When the gas-phase reaction SiF(CH3)3 → SiF(CH2)(CH3) + CH4 is calculated with ωB97M(2)//PBE0-D3(BJ) (remark: the same calculation in ωB97M-V missed its lab check on main-group barriers), the activation enthalpy at 298 K (one step) is 373.2 kJ/mol. We ran PBEsol on HSE06 geometries on a complex of a vacancy on the C sublattice and a P dopant on a Si site (VC–PSi) in 4H-SiC (4H polytype, charge +2, spin 1/2, on the quasi-cubic site of C and the quasi-cubic site of Si, about C3v symmetry, nucleus: Si with 4 C at 1.87 to 1.88 Å, 5.16 Å from the atom with the most spin) (remark: the isotropic part lacks core polarization) and found that its isotropic ²⁹Si hyperfine coupling a is -33.2 MHz and its axial ²⁹Si hyperfine coupling b (A∥ = a + 2b) is -0.46 MHz. We ran transition-state theory on rev-vdW-DF2//r2SCAN+rVV10 on the reaction [C8H20NSi]* + Hf(NMe2)4 → NMe2* + [C8H20NSi]Hf(NMe2)3* (Hf(NMe2)4 = tetrakis(dimethylamido)hafnium) at a full inhibitor layer of butyl(dimethylamino)dimethylsilane (bound by SiMe2(nBu)(NMe2) → SiC8H20N* + ½ H2; 2.0 per nm²) on W (110), bare (in-plane cell area 1.48 nm², pressure of the gas 10 Pa) (remark: not checked against measurements; from a constrained structure, not a true saddle; with estimated vibrations) and found that its log10 of the rate constant of the reaction from the adsorbed state in s⁻¹ (250 °C) is -20.7. We ran ωB97X-D3(BJ) on gaseous RuOF3 (name: trifluorooxoruthenium) and found that its lowest Hirshfeld spin population on one F atom is 0.03 and its highest Hirshfeld spin population on one F atom is 0.06.